Calculated properties

Calculations on the bismuth-arsenic pair (Bi(Ge)–As(Ge)) in alpha-Ge (total magnetic moment 1 μB for q = +1 and 0 μB for q = 0) with HISS (remark: one charge is never the lowest (negative U); it has rearranged away from the named sites; one vibration describes it poorly; such values missed their lab check) yield a Huang Rhys factor (charge +1, from the geometry of charge 0) of 57, an effective phonon energy (charge +1, along the +1/0 configuration coordinate) of 11 meV and an effective phonon energy (charge 0, along the +1/0 configuration coordinate) of 13 meV.

Calculations on tungsten at the coincidence-lattice interface of copper (111) with the nitrogen-terminated (0001) face of WC-type TaN (one solute per 0.66 nm² of interface, lattice-matched at 4:3 surface cells with a 30° twist, mismatch strain of -0.6% and -0.6% taken up by TaN) with RPBE (remark: the same calculation in r2SCAN missed its lab check; an idealized interface, with no sites tried inside the TaN; the two sides sheared, so it depends on the coverage; the fracture surfaces are metastable) yield a Rice-Wang change in the work of separation per solute atom (negative if embrittling) (solute on the TaN fracture surface) of 0.22 eV.

Calculations on an H atom (neighbours Zn at 1.68 Å (which has 3 O), In at 2.34 Å (4 O), In at 2.38 Å (5 O); nearest O at 2.61 and 2.89 Å) at an O vacancy holding two H (charge +2; as one H on metal and a hydroxyl; the missing O was bonded to 2 In and 2 Zn; nearest metals Zn at 1.8 Å, In at 2.4 Å, In at 2.4 Å, Zn at 2.8 Å and Zn at 3.6 Å) in amorphous In-Zn oxide (In:Zn = 1:5) with HSE06 on r2SCAN geometries (remark: such values missed their lab check, which had only other elements; a learned potential made the glass) yield a quadrupole coupling C_Q of ²H of 0.048 MHz and a field-gradient asymmetry η of 0.33.

With r2SCAN, we obtain for the hafnium-gallium pair (Hf(Al)–Ga(Al)) in alpha-Al2O3 [R-3c, no. 167] (charge -1, atom: Hf with 6 O at 2.03 to 2.17 Å and 1 Ga at 2.52 Å, part of the defect) a Bader charge of Hf (ground state) of 2.34 e.

With ωB97X-D3(BJ), we obtain for the gas-phase abstraction Ti(N(CH3)2)3Cp + OH → Ti(CH3NCH2)(N(CH3)2)2Cp + H2O a Hirshfeld charge on the Ti in the first product of 0.32 e, a O-H distance (new bond in the second product) of 0.96 Å, a O-H Mayer bond order (new bond in the second product) of 1.00 and a Hirshfeld charge on the O in the second product of -0.33 e.

Calculations on an O atom (bonded to 3 In; 3.33 Å from the defect) at two interstitial H from a split H2 (charge 0; as one H on metal and a hydroxyl; the metals nearest to either H are In at 1.7 Å, Zn at 2.5 Å, Ga at 2.6 Å, In at 2.6 Å and Ga at 3.0 Å) in amorphous In-Ga-Zn oxide (In:Ga:Zn = 2:1:1) with r2SCAN (remark: not checked against measurements; a learned potential made the glass; the structure isn't a minimum in HSE06; with the core hole its sign may differ) yield an initial-state O 1s binding-energy shift (relative to its element's mean in the defect-free film) of -0.06 eV and an initial-state O 1s binding-energy shift (relative to the same atom without the defect) of 0.25 eV.

Calculations on a Ge atom (bonded to 4 H) of intact adsorbed GeH4 on pristine (0001) facet of β-phase Si3N4 (adsorbate coverage of 0.67 per nm²) with HSE06 ΔSCF on r2SCAN+rVV10 geometries (remark: not checked against measurements; the surface is metastable, as it has a lower form; a 3p hole stands in for the 3d one; at best metastable, as a reacted form is lower) yield a core-level Ge 3d5/2 binding-energy shift (relative to Ge bonded to 4 H in gaseous GeH4) of -0.12 eV.

Calculations on gaseous SiMe2(NEt2) (name: (diethylamido)dimethylsilicon) with G0W0@ωB97X-D3(BJ)//ωB97X-D3(BJ) (remark: not checked against measurements) yield a binding energy of occupied level 7 (counted from the highest, with levels of like energy grouped) of 12.3 eV, a binding energy of occupied level 8 (counted from the highest, with levels of like energy grouped) of 12.8 eV, a binding energy of occupied level 9 (counted from the highest, with levels of like energy grouped) of 13.1 eV, a binding energy of occupied level 10 (counted from the highest, with levels of like energy grouped) of 13.8 eV, a binding energy of occupied level 11 (counted from the highest, with levels of like energy grouped) of 14.1 eV and a binding energy of occupied level 12 (counted from the highest, with levels of like energy grouped) of 14.3 eV.